First-principles data

With HISS, we obtain for a (110) film of ZrCu₂In (about 9 Å thick, with cobalt in place of the outermost copper) a calculated electronic band gap of 0.00 eV.